DFT results

crystal  system  method  remark  result
gas-phase reaction Li(EtCp) → Li + EtCp  -  a collision-limit estimate on CCSD(T)//PBE0-D3(BJ)  not checked against measurements  upper bound on log10(k∞/s⁻¹) at 200 °C -21.0; upper bound on log10(k∞/s⁻¹) at 300 °C -14.3; upper bound on log10(k∞/s⁻¹) at 400 °C -9.6
amorphous InGaZnO4 of low density (4.75 g/cm³)  In atom (neighbours O at 2.09, 2.18, 2.21, 2.29 and 2.29 Å; nearest metal Ga at 2.96 Å; 1.85 Å from the defect) at an O vacancy (charge +2; the missing O was bonded to 2 In and 1 Ga; nearest metals In at 1.9 Å, In at 2.5 Å, Ga at 2.7 Å, Ga at 3.4 Å and In at 3.8 Å)  LAK on r2SCAN geometries  such values missed their lab check, which had only other elements; a learned potential made the glass  C_Q(¹¹⁵In) -248 MHz; quadrupolar asymmetry parameter ηQ 0.39
gaseous CoOCl  name: chlorooxocobalt  binary-encounter-Bethe (BEB) theory on Hartree-Fock orbitals with an ωB97M-V threshold  not checked against measurements; its ionization threshold is unsure; Hartree-Fock's electronic state may differ from DFT's  Maxwellian electron-impact ionization rate coefficient at Te = 2 eV 1.1e-16 m³/s; Maxwellian electron-impact ionization rate coefficient at Te = 3 eV 1.1e-15 m³/s; Maxwellian electron-impact ionization rate coefficient at Te = 5 eV 8e-15 m³/s; Maxwellian electron-impact ionization rate coefficient at Te = 10 eV 4.5e-14 m³/s
HCl attack on an YF2(H2O)-OY(OH)2(H2O) cluster representing Y2O3 with Y–O bond rupture in aqueous medium  via initial addition of the incoming ligand to the metal, 1 M etchant as a preformed complex, 3 added explicit waters  PBE0-D3(BJ)/SMD//B3LYP-D4  this method missed its lab check; rough, as its top isn't a saddle; the metal has fewer neighbors than in many solids, so may react far more easily than its film; the metal may hold too few waters; ωB97M-V's barriers on metals are below measured ones; forms with a further bridge, which can be much lower, were left out  overall free-energy barrier ΔG‡ (25 °C, largest climb from the reactants or any earlier minimum) 34.3 kJ mol⁻¹; log10 of the per-bond transition state theory rate in s⁻¹ at 25 °C with 1 M preformed etchant complex 6.8